Computed values

1. Ni2Al (space group P-3m1): vdW-DF (remark: doubtful: it includes the strain energy of another functional's geometry) heat of formation -0.48 eV/atom
2. BaPbZr2O6 (space group Pmm2): GGA-PBEsol heat of formation -2.96 eV/atom